Computed values

We ran MACE-MPA-0 (machine-learned potential) on a sheet of CrNbSe2S2 (remark: doubtful: the cell and its end members may not have kept one structure) and found that its energy of mixing from CrNbSe4 and CrNbS4 as such sheets is 8.032 meV/atom.